Crystal  Space group  System  Theory  Remark  Result
SrVZnF₆  P312, #149  neutral Cu interstitial defect (Cuᵢ), 27 atoms/cell  r²SCAN  -  net spin moment of the cell 8 μB; largest spin moment on one atom 2.302 μB
delafossite copper aluminum oxide  R-3m, #166  Fe atom occupying a Cu lattice site (Fe_Cu), with 14.3% iron  r²SCAN  -  net spin moment of the cell 3 μB; largest spin moment on one atom 2.824 μB
ordered CdSe₀.₇₅Te₀.₂₅  P-4m2, #115  Bi atom occupying a Se lattice site (Bi_Se) (site 2 of 2), 1 in every 12 substituted  GGA-PBEsol  doubtful  net spin moment of the cell 0.333 μB; largest spin moment on one atom 0.094 μB
KH2CoPO5  Pmn21  neutral K vacancy, 40-atom cell  r²SCAN+rVV10  -  net spin moment of the cell 13 μB; largest spin moment on one atom 2.796 μB
ordered HfSSe₀.₅Te₀.₅  Pm, #6  Nb atom occupying a Hf lattice site (Nb_Hf) (next to 2 S, 2 Se and 2 Te), 1 in every 8 substituted  r²SCAN+D3(BJ)  doubtful: the moment doesn't fit the electron count, so bands are partly filled on this k-mesh  net spin moment of the cell 1.224 μB; largest spin moment on one atom 0.711 μB
VAl₄O₇  Cmcm, #63  Ti atom occupying a vanadium lattice site (Ti_V), 1 in every 4 substituted  r²SCAN  -  net spin moment of the cell 11 μB; largest spin moment on one atom 2.411 μB
PH₄Br (phosphonium bromide)  P4/nmm, #129  neutral interstitial H (Hᵢ), 48 atoms/cell  LDA  -  net spin moment of the cell 1 μB
chalcopyrite cadmium tin arsenide  I-42d, #122  In atom occupying a Sn lattice site (In_Sn), 1 in every 8 substituted  BLYP  doubtful  net spin moment of the cell 0.002 μB; largest spin moment on one atom 0.000 μB
MgCd₂Cl₆  -  neutral vacant Cl site (Va_Cl) (next to 1 Cd and 2 Mg) in a sheet, 27 atoms/cell  PBEsol+SOC  -  net spin moment of the cell 1 μB; largest spin moment on one atom 0.275 μB; largest orbital moment on one atom, in size 0.002 μB
HP3-silicon disulfide  -  vanadium atom occupying a Si lattice site, 1 in every 8 substituted  r²SCAN+rVV10  -  net spin moment of the cell 1 μB; largest spin moment on one atom 0.977 μB
ordered In₀.₂Al₀.₈P₀.₈As₀.₂  Imm2, #44  neutral vacant Al site (Va_Al) (site 2 of 4), 30 atoms/cell  r²SCAN  doubtful: the moment doesn't fit the electron count, so bands are partly filled on this k-mesh  net spin moment of the cell 2.292 μB; largest spin moment on one atom 0.368 μB
thortveitite-type indium germanate  C2/m, #12  B atom occupying a Ge lattice site (B_Ge), 1 in every 6 substituted  r²SCAN  -  net spin moment of the cell 1 μB; largest spin moment on one atom 0.401 μB